Q: What does r2SCAN+rVV10 give for CaZrTi2O7 [P-1, triclinic]?
A: The calculated direct band gap is 3.49 eV.

Q: What does r2SCAN+U give for PtCrSbO6 [P21, monoclinic]?
A: The calculated direct band gap is 1.22 eV and the calculated fundamental gap including spin–orbit effects is 1.15 eV.

Q: What does HSE06 give for LaYO2(O2) [Cm, monoclinic]?
A: The calculated direct band gap is 5.59 eV.

Task: estimate the HSE06+D3 result for SrLu2S4 [Pnma, orthorhombic].
Answer: calculated direct band gap 2.55 eV, density ρ 5.95 g cm⁻³ and formation energy ΔEcp relative to the most competing phases -56 meV/atom
As measured, SrLu2S4 (Pnma) has a density of 5.84 g/cm³ (CaFe2O4 type, X-ray density).

Q: What does HSE06 give for Cu3VSe4 (copper vanadium selenide) [P-43m, cubic]?
A: The calculated direct band gap is 2.01 eV.

Q: What does HSE06+D3 give for RbLiTe [P4/nmm, tetragonal]?
A: The calculated direct band gap is 3.48 eV, the density ρ is 4.13 g cm⁻³ and the formation energy ΔEcp relative to the most competing phases is -75 meV/atom.

Task: estimate the HSE06 result for SrS3 [Aea2].
Answer: calculated direct band gap 1.96 eV

Q: What does HSE06 give for Cu3NbTe2S2 [Cmm2]?
A: The calculated direct band gap is 2.12 eV.